First-principles data

PET-OMAD-S (machine-learned potential) gives In4AlP3As2 [Imm2] a cell volume per atom of 25 Å3/atom.